crystal; space group; system; method; result
Pr2CuBi4; P-4m2; -; r2SCAN, with independent particles; "imaginary refractive index k of the film at 193 nm 2.01; refractive index n of the film at 193 nm 1.31; thickness giving an optical density (OD) of 3 at a wavelength of 193 nm 55 nm"
Ti5Te4; I4/m; no spin; DFT (r2SCAN); "density 6.38 g/cm3; electronic DOS g(EF) 0.675 per eV per atom"